r2SCAN meta-GGA gives an In atom (bonded to 6 O; 3.30 Å from the defect) at interstitial H (charge -1; as H on metal; nearest metals Zn at 1.7 Å, Ga at 1.9 Å, In at 3.0 Å, In at 3.3 Å and Zn at 3.4 Å) in amorphous InGaZnO4 (remark: not checked against measurements; a learned potential made the glass; usually not the lowest form at this charge; without the cell's charged background, about 0.2 eV higher per unit of positive charge; with the core hole its sign may differ) an initial-state In 1s binding-energy shift (relative to its element's mean in the defect-free film) of 0.04 eV and an initial-state In 1s binding-energy shift (relative to the same atom without the defect) of -0.32 eV.